Calculated properties

WC predicts that CoGaHfPd (space group F4̄3m, cubic) has an average DOS within approximately ±0.2 eV of the Fermi level of 0.755 states/eV per atom, an average band velocity magnitude at E_F of 3.406 10⁵ m/s, a spin polarization ratio near the Fermi energy of -15.84 % and a highest spin moment of any atom of 0.447 μ_B.
SevenNet-l3i5 (machine-learned potential) predicts that AuCuSn (space group I4/mmm, tetragonal) ((001)-plane biaxial strain: +1%) has a volume of 19.0 Å³/atom.
DFT-HSE06 predicts that AsB₂P (space group I4̄2d, tetragonal) (under uniaxial strain of +1.6% in the [001] direction) has a lattice parameter along the a axis of 4.631 Å, a lattice constant c of 9.422 Å, a D_calc of 4.192 g/cc, an average nearest-neighbor distance of 1.993 Å, a smallest first-neighbour distance of phosphorus of 1.969 Å and a longest P bond length in the first coordination shell of 1.969 Å.
MS-PBEl predicts that alpha-O₅V₂ (space group Pmmn, orthorhombic) (+3% shear, axes [001] and [010]) has an electron effective mass of 2.81 m_e.
optB88-vdW gives Au4Mg3 (space group Immm) an average DOS within approximately ±0.2 eV of the Fermi level of 0.272 states/eV per atom.
DFT (LDA) predicts that La4MoSbSe2 (space group P2/m) (remark: doubtful: it includes the strain energy of another functional's geometry) has an E_form of -0.91 eV atom⁻¹.
r2SCAN+rVV10 predicts that AgPbSeF (space group P4/nmm) (-2% biaxial strain in the (001) plane) has an electron effective mass of 0.64 m_e.
DFT-HSE06 predicts that Al₇CoMoNb₂ (space group Cm, monoclinic) has a volume of 15.0 Å³/atom.
DFT (LDA) gives CrRh₆Sn (space group P4/mmm, tetragonal) (remark: doubtful: it includes the strain energy of another functional's geometry) an E_form of -0.18 eV atom⁻¹.
DFT-PBEsol predicts that Ag₅Mg₄Zr (space group P4/mmm, tetragonal) ((110)-plane biaxial strain: +1%) has a volume of 18.2 Å³/atom.
DFT-r2SCAN predicts that TiRuPtZn (space group F-43m) (remark: doubtful: it includes the strain energy of another functional's geometry) has an E_form of -0.73 eV atom⁻¹.
TPSS gives Ba2PbTe3 (space group P-3m1) (-2% biaxial strain in the (0001) plane) an electron effective mass of 0.44 m_e.
DFT-PBEsol gives NbZrGe2O8 (space group P-42m) an E_form of -2.28 eV atom⁻¹.
SevenNet-0 (machine-learned potential) gives Ag2HgSiSe4 (space group Pmn21) a G_VRH of 9.40 GPa, a modulus of elasticity (Hill average) of 26.31 GPa, a Hill-averaged Poisson ratio of 0.399, a longitudinal sound velocity v_l (polycrystalline) of 3.088 km s⁻¹, an isotropic aggregate V_S of 1.265 km s⁻¹ and a Θ_D (elastic) of 142.3 K.
MS1 predicts that GeMgP₂ (space group I4̄2d, tetragonal) has a median optical excitation energy of 4.954 eV.
PET-OMat-S (machine-learned potential) gives GePb₂Te₄Zn (space group Cmmm, orthorhombic) (remark: without LO-TO splitting) a top zone-centre optical mode of 150 cm^-1.
HSE06+D3(BJ) predicts that CFI₃ (space group Pnma, orthorhombic) (at 3 GPa) (remark: doubtful) has an electron effective mass of 1.39 m_e.
GAM predicts that Fe₂NiPd (space group P4/nmm, tetragonal) has a net spin moment of 1.69 μB per atom.
DFT-r2SCAN predicts that Co₂Fe₂Mn₃ (space group Fmmm, orthorhombic) (under uniaxial strain of +1.6% in the [001] direction) has a longest Co bond length in the first coordination shell of 2.952 Å and a mean transverse normal strain of -0.385 %.
OFR2 predicts that Co₄PdPt₃ (space group P6̄m2, hexagonal) (in the unit cell of Co₄Ni₃Pd) has a net spin moment of 1.04 μB per atom.
r2SCAN+rVV10 gives CuRuW (space group I4mm, tetragonal) an average DOS within approximately ±0.2 eV of the Fermi level of 0.901 states/eV per atom and an average band velocity magnitude at E_F of 2.225 10⁵ m/s.
DFT-r2SCAN predicts that AlGaP2Te4Se4 (space group P1) (+1% uniaxial strain along [100], other dimensions held) has a theoretical band gap of 0.94 eV.
DFT-r2SCAN predicts that ordered Hg₀.₅Mg₀.₅Se₀.₅Te₀.₅ (space group Pmn2₁, orthorhombic) has an electron effective mass of 0.11 m_e.
WC predicts that Cs2NaRhF6 (space group Fm-3m) has a volume of 16.1 Å³/atom.
DFT-PBEsol gives scheelite-type O₄RbRe ((100)-plane biaxial strain: +2%) (remark: without LO-TO splitting) a top zone-centre optical mode of 978 cm^-1.
DFT-PBEsol predicts that CoHfMnPt (space group Pmmm, orthorhombic) (in the unit cell of VMnCoPt) has an average DOS within approximately ±0.2 eV of the Fermi level of 0.809 states/eV per atom, an average band velocity magnitude at E_F of 3.995 10⁵ m/s, a spin polarization ratio near the Fermi energy of -24.65 %, a highest spin moment of any atom of 1.769 μ_B and an orbital moment of the most magnetic element of -0.001 μ_B.
DFT-r2SCAN gives La2Rh4FeAs3 (space group P-4m2) a net spin moment of 0.29 μB per atom.
DFT-HSE06 gives CrCo4Ga3 (space group P4/mmm) (at 8 GPa) a theoretical band gap of 0.00 eV.
SevenNet-0 (machine-learned potential) predicts that PrAg3Sb2 (space group P-3m1) (remark: without LO-TO splitting) has a top zone-centre optical mode of 125 cm^-1.
rVV10 predicts that Hf₂S₅TeW (space group P3m1, trigonal) (remark: doubtful) has an average DOS within approximately ±0.2 eV of the Fermi level of 0.286 states/eV per atom.
DFT-HSE06 gives CrRb₃Te₄ (space group I4̄3m, cubic) ((001)-plane biaxial strain: -0.5%) a highest spin moment of any atom of 2.932 μ_B.
r2SCAN-L gives ordered Sn₀.₅Si₀.₅P (space group I4̄2d, tetragonal) (remark: doubtful: it includes the strain energy of another functional's geometry) an E_form of 0.05 eV atom⁻¹.